DFT results

We ran r2SCAN+rVV10 on the strontium oxide Sr<sub>5</sub>O<sub>4</sub> (C2/m) and found that its cell volume per atom is 19.8 A^3/atom.
We ran PBEsol on HfAu (P4/nmm) and found that its cell volume per atom is 18.8 A^3/atom.
We ran r2SCAN on LiB<sub>3</sub>N (P-3m1) and found that its cell volume per atom is 7.9 A^3/atom.
We ran HSE06 on ordered BSe<sub>0.5</sub>S<sub>0.5</sub> (P-1) and found that its cell volume per atom is 17.8 A^3/atom.
We ran r2SCAN on CdTi<sub>4</sub>(AsO<sub>4</sub>)<sub>6</sub> (R-3) and found that its cell volume per atom is 13.8 A^3/atom.
We ran r2SCAN on RbZrTi4NbSi10As2 (Imm2) and found that its cell volume per atom is 16.7 A^3/atom.
When intermetallic TaZnGa<sub>2</sub> (P4/mmm) is calculated with PBEsol, the cell volume per atom is 15.1 A^3/atom.
When the rubidium hafnium tantalum nitride RbHf<sub>2</sub>TaN<sub>4</sub> (P-6m2) is calculated with r2SCAN, the cell volume per atom is 13.2 A^3/atom.